DFT results

| Formula | Space group | System | Theory | Result |
|---|---|---|---|---|
| CsKBe2Br6 | Cm | -1.5% biaxial strain in the (100) plane | DFT-r2SCAN | mean atomic volume 31.7 Å³ per atom |
| KCuCl₂ | R3̄m, #166 | +2% (0001) biaxial strain | DFT-HSE06 | calculated E_gap 4.77 eV |